Within DFT-PBE, the (010) surface of Ga2GeSiO7 (Cm) (4.1 Å film) is found to have an ionization energy of 6.13 eV.

Within DFT-r2SCAN, alpha-titanium(III) oxide (remark: doubtful: it includes the strain energy of another functional's geometry) is found to have a formation energy per atom of -3.18 eV/atom. As measured, Ti2O3 (R-3c) has a formation enthalpy of -3.1829 eV/atom (298 K).

Within BLYP, P substituting for Si (next to 3 C) in Si3C (R-3m) (16.7% P) is found to have an electronic density of states near the Fermi level (within about 0.4 eV) of 0.184 states/eV per atom.

V_Sn^{0} (site 1 of 2) in SnSi4 (Cm) (cell size N_atoms = 30) was studied in SCAN, where its calculated ε(lowest unoccupied) − ε(highest occupied) equals 0.000 eV.

A 2D slab of SiH (P-3m1) (1-layer) was studied in DFT-r2SCAN (remark: doubtful: it includes the strain energy of another functional's geometry), where its formation energy per atom equals 0.04 eV/atom.

The (101) facet of bismuth oxyselenide (Bi2O2Se) (I4/mmm) (7.4 Å slab) was studied in HSE06@PBE, where its calculated minimum direct energy gap equals 2.596 eV.

A sheet of LaYGeI2 (R3m) (3 layers) was studied in PBE+D3(BJ) (remark: doubtful), where its ionization energy equals 4.80 eV.

the TiWRuCu (110) surface (P4mm) (4.4 Å slab) was studied in DFT-PBEsol, where its surface energy per unit area equals 2.08 J/m2.

Li2BrCl (P4/mmm) was studied in DFT-PBE, where its incompressibility equals 29 GPa.

The (110) surface of ZrTi2N2O (I4mm) (4.4 Å film) was studied in DFT-PBEsol, where its vacuum work function equals 2.58 eV.

Within r2SCAN+D3(BJ), the InGa3N4 (010) surface (Cm) (4.9 Å slab) is found to have an ionization energy of 5.65 eV.

A 2D slab of ZrSnS4 (P2/m) (2-layer-thick film) was studied in r2SCAN+rVV10, where its electron affinity (EA) equals 6.37 eV.